Computed values

| formula | space group | method | result |
|---|---|---|---|
| Hf2VNi9 | P4/mmm, #123 | DFT (r2SCAN) | volume 12 Å³ per atom |
| WMoSeS3 | P3m1, #156 | r²SCAN+rVV10 | volume 19 Å³ per atom |
| Mn2RhAu | Pmmm, #47 | DFT (r2SCAN) | largest spin moment within a sphere 4.01 μB |
| Na4Cr3UO14 | P-1, #2 | DFT (r2SCAN) | electrons per atom (filled shells, O 2p) 4.7; band centre from the valence band top (filled shells, O 2p) -2.04 eV |